First-principles data

- reaction Ru(EtCp)(dmpd)* → Ru(cyclo[C(CHCH3)CHCHCHCH])(dmpd)* + H* on Ru(0001) precovered with 3.8 NH per nm², 1.59 nm² cell, dmpd: 2,4-dimethylpentadienyl: r2SCAN+rVV10//rev-vdW-DF2 (remark: the same calculation in rev-vdW-DF2 missed its lab check on clean surfaces' barriers) activation barrier from the adsorbed reactant 0.57 eV, energy of the transition state less that on the clean surface, both relative to the gas 0.95 eV